Simulation summary

compound, symmetry, method, result
Cd2MgK3Cl9, "P-3m1, no. 164", r2SCAN with spin–orbit coupling, spin-orbit-induced spin splitting in the valence band 0.00 meV; linear spin-splitting coefficient for holes 0.00 eV Å; conduction-band spin splitting Δc 0.00 meV; conduction-band spin-splitting coefficient α 0.00 eV Å
CaSrOTe, "P4/nmm, no. 129", r2SCAN with spin–orbit coupling, spin-orbit-induced spin splitting in the valence band 0.00 meV; linear spin-splitting coefficient for holes 0.00 eV Å; conduction-band spin splitting Δc 0.00 meV; conduction-band spin-splitting coefficient α 0.00 eV Å
RbAgSe2O8, "C2/m, no. 12", r2SCAN with spin–orbit coupling, spin-orbit-induced spin splitting in the valence band 0.00 meV; linear spin-splitting coefficient for holes 0.00 eV Å; conduction-band spin splitting Δc 0.00 meV; conduction-band spin-splitting coefficient α 0.00 eV Å
ordered Ga1.5Al0.5O3, "P-1, no. 2", r2SCAN with spin–orbit coupling, spin-orbit-induced spin splitting in the valence band 0.00 meV; linear spin-splitting coefficient for holes 0.00 eV Å; conduction-band spin splitting Δc 0.00 meV; conduction-band spin-splitting coefficient α 0.00 eV Å
C15H13N3O3, "P-1, no. 2", r2SCAN with spin–orbit coupling, spin-orbit-induced spin splitting in the valence band 0.00 meV; linear spin-splitting coefficient for holes 0.00 eV Å; conduction-band spin splitting Δc 0.00 meV; conduction-band spin-splitting coefficient α 0.00 eV Å
AuCa2Na3O6, "C2/m, no. 12", r2SCAN with spin–orbit coupling, spin-orbit-induced spin splitting in the valence band 0.00 meV; linear spin-splitting coefficient for holes 0.00 eV Å; conduction-band spin splitting Δc 0.00 meV; conduction-band spin-splitting coefficient α 0.00 eV Å
Y2CeS5, "Cmcm, no. 63", r2SCAN with spin–orbit coupling, spin-orbit-induced spin splitting in the valence band 0.00 meV; linear spin-splitting coefficient for holes 0.00 eV Å; conduction-band spin splitting Δc 0.00 meV; conduction-band spin-splitting coefficient α 0.00 eV Å
(NH4)2C2O4·H2O, P21212, r2SCAN with spin–orbit coupling, spin-orbit-induced spin splitting in the valence band 0.00 meV; conduction-band spin splitting Δc 0.00 meV